DFT results

Calculations on a silicon dangling bond (three carbon neighbors) with added sulfur near the interface between SiO₂ and the polar faces of 4H-SiC (at a depth of 0.8 Å in 4H-SiC, measured from interface 1 between its Si face (0001) and SiO₂) with DFT-r2SCAN (remark: one site in one model; a lower structure may be missing; the passivant also bonds to other atoms; its rebonding leaves an atom further out short of a bond; the same calculation in HSE06 missed its lab check) yield a transition level above valence band of 4H-SiC (0/-1) of 1.01 eV.